First-principles data

* Ba2CaO3 (space group C2/c), +3.6% shear strain between [001] and [010]: hybrid DFT (HSE06) computed VBM–CBM gap 4.51 eV
* YScCu2 (space group P4/mmm, tetragonal): DFT (LDA) volume 17.6 Å3/atom
* In5GaAsPSb4 (space group Cm, monoclinic), uniaxial strain ε = +0.5% along [100]: PET-MAD-S 1.6 (machine-learned potential) total energy per atom referenced to zero strain 0.109 meV/atom, uniaxial stress (+ tensile, − compressive) 0.225 GPa
* MgHfSb (space group P4/nmm, tetragonal): hybrid DFT (HSE06) computed VBM–CBM gap 0.00 eV
* NbCo2Cu (space group Fm-3m, cubic), biaxially strained by +0.75% in the (001) plane: DFT (r2SCAN) D_calc 9.318 g/cm3, mean nearest-neighbor separation 2.514 Å, smallest first-neighbour distance of niobium 2.514 Å, longest Nb bond length in the first coordination shell 2.514 Å, out-of-plane strain normal to (001) -1.140 %
* RbTaSI4 (space group C2, monoclinic): DFT (LDA) electron band mass 0.68 m_e
* CsTlSnF6 (space group P312, trigonal): DFT (r2SCAN) (remark: doubtful) hole effective mass (harmonic mean over directions) 5.357 m_e
* VMo3 (space group Immm, orthorhombic): DFT (PBEsol) electronic density of states near the Fermi level (within about 0.4 eV) 0.558 states/eV per atom